DFT results

With r2SCAN with HSE06 band edges, we obtain for B on Hf's site in HfZrO4 (space group P-1) (an ordered alloy, with chemical potentials relative to the elements of 0 eV for B and 0 eV for Hf) (remark: not checked against measurements) an E$_{f}$(q = +3, E$_{F}$ = E$_{VBM}$) of 5.25 eV, an E$_{f}$(q = +2, E$_{F}$ = E$_{VBM}$) of 6.15 eV, an E$_{f}$(q = +1, E$_{F}$ = E$_{VBM}$) of 7.01 eV, an E$_{f}$(q = -1, E$_{F}$ = E$_{VBM}$) of 8.40 eV and a formation energy with the Fermi level at midgap of 5.71 eV. Calculations on sodium on a lattice site in diamond-cubic Ge (under the most favourable growth conditions for the dopant, Δμ_Na = -0.42 eV and Δμ_Ge = 0 eV relative to the elemental phases) with r2SCAN with HSE06 band edges (remark: an unsure finite-size correction; not checked against measurements) yield an E$_{f}$(q = -1, E$_{F}$ = E$_{VBM}$) of 3.50 eV, an E$_{f}$(q = -2, E$_{F}$ = E$_{VBM}$) of 4.21 eV, an E$_{f}$(q = -3, E$_{F}$ = E$_{VBM}$) of 4.70 eV and a formation energy with the Fermi level at midgap of 3.12 eV. Calculations on an iridium substitutional on yttrium in cubic Y$_{2}$O$_{3}$ (8a site, 6-fold coordinated by O, average neighbour distance 2.28 Å, with elemental reservoirs) with hybrid DFT (HSE06) (remark: a hybrid suits this metal reservoir poorly; not checked against measurements) yield an E$_{f}$(q = -1, E$_{F}$ = E$_{VBM}$) of 13.27 eV and an E$_{f}$(q = -2, E$_{F}$ = E$_{VBM}$) of 17.98 eV. Calculations on carbon in an interstitial position in rutile TiO$_{2}$ (growth conditions chosen to minimise the dopant's formation energy, C chemical potential 0 eV referenced to the element) with r2SCAN with HSE06 band edges + a polaron self-interaction correction (remark: a lower state may be missing; not checked against measurements) yield an E$_{f}$(q = +3, E$_{F}$ = E$_{VBM}$) of -4.60 eV. With hybrid DFT (HSE06), we obtain for interstitial C in trigonal Te (space group P3121) (with the pure elements as reservoirs) (remark: an unsure finite-size correction; a lower state may be missing; not checked against measurements) an E$_{f}$(q = -2, E$_{F}$ = E$_{VBM}$) of 5.59 eV. With r2SCAN with HSE06 band edges, we obtain for Sn on Si's site in diamond cubic Si (space group Fd-3m) (in the growth that favours it most, with chemical potentials relative to the elements of 0 eV for Sn and 0 eV for Si) (remark: not checked against measurements) an E$_{f}$(q = 0, E$_{F}$ = E$_{VBM}$) of 0.66 eV and a formation energy with the Fermi level at midgap of 0.66 eV. Calculations on Be on Al's site in zinc-blende AlP (space group F-43m) (in the growth that favours it most, with chemical potentials relative to the elements of -0.23 eV for Be and -1.01 eV for Al) with r2SCAN with HSE06 band edges (remark: not checked against measurements) yield an E$_{f}$(q = +1, E$_{F}$ = E$_{VBM}$) of 1.76 eV, an E$_{f}$(q = -1, E$_{F}$ = E$_{VBM}$) of 1.64 eV and a formation energy with the Fermi level at midgap of 0.50 eV. Calculations on a bromine substitutional on silicon in FeSi-type RuSi (space group P2$_{1}$3, no. 198) (under the most favourable growth conditions for the dopant, Δμ_Br = -1.08 eV and Δμ_Si = -1.32 eV relative to the elemental phases) with r2SCAN with HSE06 band edges (remark: an unsure finite-size correction; the defect may not keep this charge in a larger cell; not checked against measurements) yield an E$_{f}$(q = +3, E$_{F}$ = E$_{VBM}$) of 4.92 eV. Calculations on a zinc substitutional on beryllium in alpha-BeO (under the most favourable growth conditions for the dopant, Δμ_Zn = 0 eV and Δμ_Be = -2.67 eV relative to the elemental phases) with r2SCAN with HSE06 band edges (remark: not converged with the cell's size; not checked against measurements) yield an E$_{f}$(q = 0, E$_{F}$ = E$_{VBM}$) of 1.10 eV, an E$_{f}$(q = -1, E$_{F}$ = E$_{VBM}$) of 10.05 eV, an E$_{f}$(q = -2, E$_{F}$ = E$_{VBM}$) of 18.42 eV and a formation energy with the Fermi level at midgap of 1.10 eV. With r2SCAN with HSE06 band edges, we obtain for oxygen on a lattice site in C (space group Fd$\bar{3}$m, no. 227) (under the most favourable growth conditions for the dopant, Δμ_O = -2.1 eV and Δμ_C = 0.12 eV relative to the elemental phases) (remark: not checked against measurements) an E$_{f}$(q = +2, E$_{F}$ = E$_{VBM}$) of 4.67 eV, an E$_{f}$(q = +1, E$_{F}$ = E$_{VBM}$) of 5.13 eV and an E$_{f}$(q = -1, E$_{F}$ = E$_{VBM}$) of 11.37 eV. Calculations on a titanium substitutional on lanthanum in hexagonal La$_{2}$O$_{3}$ (space group P$\bar{3}$m1, no. 164) (under the most favourable growth conditions for the dopant, Δμ_Ti = -0.27 eV and Δμ_La = -1.02 eV relative to the elemental phases) with r2SCAN with HSE06 band edges (remark: an unsure finite-size correction; not checked against measurements) yield an E$_{f}$(q = -4, E$_{F}$ = E$_{VBM}$) of 21.08 eV and an E$_{f}$(q = -5, E$_{F}$ = E$_{VBM}$) of 26.19 eV. Calculations on a tungsten substitutional on gallium in zinc-blende GaAs (under the most favourable growth conditions for the dopant, Δμ_W = 0 eV and Δμ_Ga = -0.75 eV relative to the elemental phases) with r2SCAN with HSE06 band edges (remark: not checked against measurements) yield an E$_{f}$(q = +3, E$_{F}$ = E$_{VBM}$) of 2.94 eV, an E$_{f}$(q = +2, E$_{F}$ = E$_{VBM}$) of 2.32 eV, an E$_{f}$(q = +1, E$_{F}$ = E$_{VBM}$) of 1.95 eV, an E$_{f}$(q = 0, E$_{F}$ = E$_{VBM}$) of 2.84 eV, an E$_{f}$(q = -1, E$_{F}$ = E$_{VBM}$) of 4.07 eV and a formation energy with the Fermi level at midgap of 2.62 eV. Calculations on an indium substitutional on carbon in 3C-SiC (Δμ$_{i}$ = 0 for all elements, relative to the elemental phases) with hybrid DFT (HSE06) (remark: not checked against measurements) yield an E$_{f}$(q = 0, E$_{F}$ = E$_{VBM}$) of 9.79 eV and an E$_{f}$(q = -1, E$_{F}$ = E$_{VBM}$) of 11.81 eV. With r2SCAN with HSE06 band edges, we obtain for an arsenic substitutional on aluminum in indium aluminum nitride (InAl$_{7}$N$_{8}$) (space group Cm, no. 8) (ordered alloy, 2a site coordinated by 4 N at an average distance of 1.91 Å, Δμ_As = -0.78 eV and Δμ_Al = -3.06 eV relative to the elemental phases) (remark: not checked against measurements) an E$_{f}$(q = +2, E$_{F}$ = E$_{VBM}$) of -1.77 eV, an E$_{f}$(q = +1, E$_{F}$ = E$_{VBM}$) of 1.17 eV, an E$_{f}$(q = 0, E$_{F}$ = E$_{VBM}$) of 3.85 eV, an E$_{f}$(q = -1, E$_{F}$ = E$_{VBM}$) of 8.01 eV, an E$_{f}$(q = -2, E$_{F}$ = E$_{VBM}$) of 12.37 eV and a formation energy with the Fermi level at midgap of 2.76 eV. Calculations on carbon in an interstitial position in yttrium aluminum garnet (Y$_{3}$Al$_{5}$O$_{12}$) (growth conditions chosen to minimise the dopant's formation energy, C chemical potential 0 eV referenced to the element) with r2SCAN with HSE06 band edges (remark: a lower state may be missing; not checked against measurements) yield an E$_{f}$(q = +2, E$_{F}$ = E$_{VBM}$) of -0.11 eV, an E$_{f}$(q = +1, E$_{F}$ = E$_{VBM}$) of 3.28 eV, an E$_{f}$(q = 0, E$_{F}$ = E$_{VBM}$) of 7.22 eV, an E$_{f}$(q = -1, E$_{F}$ = E$_{VBM}$) of 11.40 eV, an E$_{f}$(q = -2, E$_{F}$ = E$_{VBM}$) of 16.24 eV and a formation energy with the Fermi level at midgap of 6.14 eV. With hybrid DFT (HSE06), we obtain for manganese in an interstitial position in monoclinic ZrO$_{2}$ (Δμ$_{i}$ = 0 for all elements, relative to the elemental phases) (remark: a lower state may be missing; a hybrid suits this metal reservoir poorly; not checked against measurements) an E$_{f}$(q = 0, E$_{F}$ = E$_{VBM}$) of 3.48 eV and an E$_{f}$(q = -1, E$_{F}$ = E$_{VBM}$) of 8.34 eV. Calculations on a phosphorus substitutional on titanium in tetragonal BaTiO$_{3}$ (space group P4mm, no. 99) (under the most favourable growth conditions for the dopant, Δμ_P = -0.32 eV and Δμ_Ti = -2.32 eV relative to the elemental phases) with r2SCAN with HSE06 band edges + a hydrogenic model with r2SCAN's band mass (remark: the perfect host is probably unstable at 0 K; not checked against measurements) yield an E$_{f}$(q = 0, E$_{F}$ = E$_{VBM}$) of 2.48 eV. With r2SCAN+rVV10 with HSE06 band edges, we obtain for a germanium substitutional on arsenic in indium aluminum arsenide (In$_{3}$AlAs$_{4}$) (space group P$\bar{4}$3m, no. 215) (ordered alloy, at the chemical-potential limit that minimizes the defect formation energy, μ_Ge = 0 eV and μ_As = -0.72 eV referenced to the elements) (remark: not converged with the cell's size; not checked against measurements) an E$_{f}$(q = 0, E$_{F}$ = E$_{VBM}$) of 1.13 eV. With r2SCAN with HSE06 band edges, we obtain for a zinc substitutional on gallium in cubic GaP (under the most favourable growth conditions for the dopant, Δμ_Zn = -0.2 eV and Δμ_Ga = -0.65 eV relative to the elemental phases) (remark: not checked against measurements) an E$_{f}$(q = -1, E$_{F}$ = E$_{VBM}$) of 0.95 eV and a formation energy with the Fermi level at midgap of -0.17 eV. Calculations on an iridium substitutional on aluminum in zinc-blende AlAs (under the most favourable growth conditions for the dopant, Δμ_Ir = -1.11 eV and Δμ_Al = -0.96 eV relative to the elemental phases) with r2SCAN with HSE06 band edges (remark: not checked against measurements) yield an E$_{f}$(q = +2, E$_{F}$ = E$_{VBM}$) of 2.04 eV, an E$_{f}$(q = 0, E$_{F}$ = E$_{VBM}$) of 3.06 eV, an E$_{f}$(q = -1, E$_{F}$ = E$_{VBM}$) of 4.65 eV, an E$_{f}$(q = -2, E$_{F}$ = E$_{VBM}$) of 6.79 eV, an E$_{f}$(q = -3, E$_{F}$ = E$_{VBM}$) of 9.70 eV and a formation energy with the Fermi level at midgap of 3.06 eV. Calculations on interstitial Mo in wurtzite CdSe (space group P63mc) (in the growth that favours it most, with chemical potentials relative to the elements of 0 eV for Mo) with r2SCAN+rVV10 with HSE06 band edges (remark: a lower state may be missing; an unsure finite-size correction; not checked against measurements) yield an E$_{f}$(q = +4, E$_{F}$ = E$_{VBM}$) of 1.20 eV, an E$_{f}$(q = +3, E$_{F}$ = E$_{VBM}$) of 0.29 eV and a formation energy with the Fermi level at midgap of 2.67 eV. With hybrid DFT (HSE06), we obtain for interstitial W in HfO2 (space group Pca21) (with the pure elements as reservoirs) (remark: a lower state may be missing; an unsure finite-size correction; a hybrid suits this metal reservoir poorly; not checked against measurements) an E$_{f}$(q = +6, E$_{F}$ = E$_{VBM}$) of -8.77 eV. With r2SCAN with HSE06 band edges, we obtain for interstitial Si in zinc-blende ZnSe (space group F-43m) (in the growth that favours it most, with chemical potentials relative to the elements of 0 eV for Si) (remark: a lower state may be missing; the defect may not keep this charge in a larger cell; not checked against measurements) an E$_{f}$(q = -2, E$_{F}$ = E$_{VBM}$) of 9.27 eV. With r2SCAN+rVV10 with HSE06 band edges, we obtain for Fe on Mo's site in 3R-MoS2 (space group R3m) (in the growth that favours it most, with chemical potentials relative to the elements of -0.44 eV for Fe and -1.71 eV for Mo) (remark: the defect may not keep this charge in a larger cell; not checked against measurements) an E$_{f}$(q = +2, E$_{F}$ = E$_{VBM}$) of 2.35 eV. Calculations on a hafnium substitutional on germanium in GeSi$_{3}$ (space group P$\bar{4}$m2, no. 115) (ordered alloy, at the chemical-potential limit that minimizes the defect formation energy, μ_Hf = -1.72 eV and μ_Ge = 0 eV referenced to the elements) with r2SCAN with HSE06 band edges (remark: the defect may not keep this charge in a larger cell; not checked against measurements) yield an E$_{f}$(q = -1, E$_{F}$ = E$_{VBM}$) of 5.69 eV. With r2SCAN+rVV10 with HSE06 band edges, we obtain for a sulfur substitutional on antimony in zinc-blende InSb (under the most favourable growth conditions for the dopant, Δμ_S = -1.04 eV and Δμ_Sb = -0.03 eV relative to the elemental phases) (remark: an unsure finite-size correction; not checked against measurements) an E$_{f}$(q = +1, E$_{F}$ = E$_{VBM}$) of 0.23 eV and a formation energy with the Fermi level at midgap of 0.41 eV. With r2SCAN with HSE06 band edges, we obtain for a hafnium substitutional on aluminum in CuAu-I GaAlAs$_{2}$ (ordered alloy, at the chemical-potential limit that minimizes the defect formation energy, μ_Hf = -2.08 eV and μ_Al = -1.03 eV referenced to the elements) (remark: not converged with the cell's size; not checked against measurements) an E$_{f}$(q = -1, E$_{F}$ = E$_{VBM}$) of 4.49 eV. Calculations on nitrogen in an interstitial position in hexagonal CdS (growth conditions chosen to minimise the dopant's formation energy, N chemical potential -1.03 eV referenced to the element) with r2SCAN+rVV10 with HSE06 band edges (remark: a lower state may be missing; not checked against measurements) yield an E$_{f}$(q = +2, E$_{F}$ = E$_{VBM}$) of 3.25 eV, an E$_{f}$(q = +1, E$_{F}$ = E$_{VBM}$) of 3.13 eV, an E$_{f}$(q = 0, E$_{F}$ = E$_{VBM}$) of 4.49 eV, an E$_{f}$(q = -1, E$_{F}$ = E$_{VBM}$) of 6.52 eV and a formation energy with the Fermi level at midgap of 4.24 eV. Calculations on Cl on O's site in Zn2SnO4 (space group P4122) (on the 8d site with 3 Zn + 1 Sn neighbours at a mean 2.04 Å, in the growth that favours it most, with chemical potentials relative to the elements of -1.83 eV for Cl and -2.81 eV for O) with r2SCAN with HSE06 band edges (remark: not converged with the cell's size; not checked against measurements) yield an E$_{f}$(q = +1, E$_{F}$ = E$_{VBM}$) of -1.65 eV and a formation energy with the Fermi level at midgap of -0.01 eV. With r2SCAN with HSE06 band edges + a hydrogenic model with r2SCAN's band mass, we obtain for interstitial As in ZnInGaO4 (space group R3m) (in the growth that favours it most, with chemical potentials relative to the elements of 0 eV for As) (remark: a lower state may be missing; not checked against measurements) an E$_{f}$(q = 0, E$_{F}$ = E$_{VBM}$) of 4.95 eV. Calculations on a boron substitutional on sulfur in 2H-WS$_{2}$ (under the most favourable growth conditions for the dopant, Δμ_B = -0.2 eV and Δμ_S = -1.02 eV relative to the elemental phases) with r2SCAN+rVV10 with HSE06 band edges (remark: the defect may not keep this charge in a larger cell; not checked against measurements) yield an E$_{f}$(q = +1, E$_{F}$ = E$_{VBM}$) of 3.95 eV. With r2SCAN with HSE06 band edges, we obtain for interstitial Ni in rutile SnO2 (space group P42/mnm) (in the growth that favours it most, with chemical potentials relative to the elements of 0 eV for Ni) (remark: a lower state may be missing; not checked against measurements) an E$_{f}$(q = +2, E$_{F}$ = E$_{VBM}$) of -3.43 eV and a formation energy with the Fermi level at midgap of -0.58 eV.